Formula & Case & Theory & Remark & Result \\
\hline
gaseous Mo(iPrCp)H & name: hydrido(isopropylcyclopentadienyl)molybdenum & B2GP-PLYP-D3(BJ)//ωB97X-D3(BJ) & not checked against measurements; a ground state's spin is unsure & first vertical ionization energy 6.40 eV; AIE 6.11 eV; electron affinity at the fixed neutral geometry 0.59 eV; EA_ad 0.68 eV; vertical electron detachment energy of the anion 1.04 eV \\
gaseous InH2(NMe3) & name: dihydrido(trimethylamine)indium & PBE0-D3(BJ)//ωB97X-D3(BJ) & not checked against measurements & first vertical ionization energy 6.35 eV; AIE 5.42 eV; electron affinity at the fixed neutral geometry 0.26 eV; EA_ad 0.84 eV; vertical electron detachment energy of the anion 1.21 eV \\
gaseous Co(OAc)2 & name: bis(acetato)cobalt & PBE0-D3(BJ)//ωB97X-D3(BJ) & not checked against measurements & first vertical ionization energy 9.34 eV; AIE 8.54 eV; electron affinity at the fixed neutral geometry 0.19 eV; adiabatic electron affinity (rearranged anion) 0.99 eV; vertical detachment energy of the rearranged anion 2.19 eV \\
gaseous MgS & name: magnesium monosulfide & PBE0-D3(BJ)//ωB97X-D3(BJ) & not checked against measurements & first vertical ionization energy 7.72 eV; AIE 7.62 eV; electron affinity at the fixed neutral geometry 2.11 eV; EA_ad 2.18 eV; vertical electron detachment energy of the anion 2.19 eV \\
gaseous ZnCl(O2CH) & name: chloro(formato)zinc & CCSD(T)//ωB97X-D3(BJ) & not checked against measurements & first vertical ionization energy 11.45 eV; adiabatic ionization energy (rearranged cation) 10.94 eV; EA_ad 0.90 eV; vertical electron detachment energy of the anion 2.25 eV \\
gaseous tmeda & name: tetramethylethylenediamine & r2SCAN-D4//ωB97X-D3(BJ) & this method's mean absolute error is over its lab check's limit & first vertical ionization energy 7.43 eV \\
gaseous MoO2Cl2(py) & name: dichlorodioxo(pyridine)molybdenum & r2SCAN-D4//ωB97X-D3(BJ) & not checked against measurements & first vertical ionization energy 9.74 eV; adiabatic ionization energy (rearranged cation) 9.35 eV; electron affinity at the fixed neutral geometry 1.61 eV; EA_ad 2.09 eV; vertical electron detachment energy of the anion 2.34 eV \\
gaseous GeMe3F & name: fluorotrimethylgermane & r2SCAN-D4//ωB97X-D3(BJ) & not checked against measurements & first vertical ionization energy 10.16 eV; AIE 9.36 eV \\
gaseous HSCH2CH2SH & name: 1,2-ethanedithiol & CCSD(T)//ωB97X-D3(BJ) & - & first vertical ionization energy 9.40 eV; AIE 8.65 eV \\
gaseous RhMe(CO)4 & name: tetracarbonyl(methyl)rhodium & B2GP-PLYP-D3(BJ)//ωB97X-D3(BJ) & not checked against measurements & first vertical ionization energy 9.01 eV; AIE 8.11 eV \\
gaseous Te(OH)2 & name: dihydroxotellurium & r2SCAN-D4//ωB97X-D3(BJ) & not checked against measurements & first vertical ionization energy 8.45 eV; AIE 8.21 eV; EA_ad 1.15 eV; vertical electron detachment energy of the anion 2.45 eV \\
gaseous GeH2 & name: germylene & ωB97M-V//ωB97X-D3(BJ) & - & first vertical ionization energy 9.46 eV \\
gaseous BiPh3 & name: triphenylbismuth & PBE0-D3(BJ)//ωB97X-D3(BJ) & not checked against measurements & first vertical ionization energy 7.83 eV; AIE 7.47 eV \\
gaseous HfF2Cl & name: chlorodifluorohafnium & PBE0-D3(BJ)//ωB97X-D3(BJ) & not checked against measurements & first vertical ionization energy 8.32 eV; AIE 7.95 eV; electron affinity at the fixed neutral geometry 1.17 eV; EA_ad 1.17 eV; vertical electron detachment energy of the anion 1.29 eV \\
gaseous GeH2(PH3) & name: dihydrido(phosphine)germanium & PBE0-D3(BJ)//ωB97X-D3(BJ) & not checked against measurements & first vertical ionization energy 8.22 eV; AIE 7.56 eV; adiabatic electron affinity (anion is a weakly bound complex of fragments) 0.37 eV; VDE (fragmented anion, loosely held together) 1.28 eV \\
gaseous In(SiMe3)Cl2 & name: dichloro(trimethylsilyl)indium & PBE0-D3(BJ)//ωB97X-D3(BJ) & not checked against measurements & first vertical ionization energy 9.25 eV; AIE 8.53 eV; electron affinity at the fixed neutral geometry 0.50 eV; EA_ad 1.52 eV; vertical electron detachment energy of the anion 2.44 eV \\
gaseous SnCl2Br & name: bromodichlorotin & PBE0-D3(BJ)//ωB97X-D3(BJ) & not checked against measurements & first vertical ionization energy 9.39 eV; AIE 8.54 eV; electron affinity at the fixed neutral geometry 3.23 eV; EA_ad 3.96 eV; vertical electron detachment energy of the anion 4.37 eV \\
gaseous tBuNH2 & name: tert-butylamine & CCSD(T)//ωB97X-D3(BJ) & - & first vertical ionization energy 9.37 eV; AIE 8.63 eV \\
gaseous C4H2 & name: butadiyne & r2SCAN-D4//ωB97X-D3(BJ) & this method's mean absolute error is over its lab check's limit & first vertical ionization energy 9.89 eV \\
gaseous BCl2(NH2) & name: aminodichloroborane & r2SCAN-D4//ωB97X-D3(BJ) & this method's mean absolute error is over its lab check's limit & first vertical ionization energy 10.56 eV \\
gaseous ScH(OMe)2 & name: hydridodimethoxoscandium & B2GP-PLYP-D3(BJ)//ωB97X-D3(BJ) & not checked against measurements & first vertical ionization energy 9.20 eV; AIE 8.53 eV; electron affinity at the fixed neutral geometry 0.12 eV; EA_ad 0.33 eV; vertical electron detachment energy of the anion 0.54 eV \\
gaseous TaCl5(thf) & name: pentachloro(tetrahydrofuran)tantalum & ωB97M-V//ωB97X-D3(BJ) & not checked against measurements; far from the other functionals & first vertical ionization energy 10.48 eV \\
gaseous AlCl(NH2) & name: amidochloroaluminium & B2GP-PLYP-D3(BJ)//ωB97X-D3(BJ) & not checked against measurements & first vertical ionization energy 8.31 eV; AIE 7.27 eV; electron affinity at the fixed neutral geometry 1.18 eV; EA_ad 1.61 eV; vertical electron detachment energy of the anion 2.06 eV \\
gaseous AlCl2(OH2) & name: aquadichloroaluminium & PBE0-D3(BJ)//ωB97X-D3(BJ) & not checked against measurements & first vertical ionization energy 7.86 eV; AIE 6.41 eV; electron affinity at the fixed neutral geometry 0.95 eV; adiabatic electron affinity (anion is a weakly bound complex of fragments) 1.86 eV; VDE (fragmented anion, loosely held together) 3.20 eV \\